First-principles data

Task: estimate the r2SCAN meta-GGA result for a Zn atom (bonded to 4 O; 3.89 Å from the defect) at an O vacancy (charge +2; the missing O was bonded to 3 In and 1 Zn; nearest metals In at 2.1 Å, In at 2.4 Å, Zn at 2.5 Å, In at 2.8 Å and Zn at 3.1 Å) in amorphous In-Ga-Zn oxide (In:Ga:Zn = 2:1:1) (remark: not checked against measurements; a learned potential made the glass; includes a lasting rearrangement of the glass; without the cell's charged background, about 0.2 eV higher per unit of positive charge; with the core hole its sign may differ).
Answer: initial-state Zn 1s binding energy relative to the average for zinc in the defect-free film -0.19 eV and ΔEB(Zn 1s, initial state) with respect to the same site in the defect-free cell 0.11 eV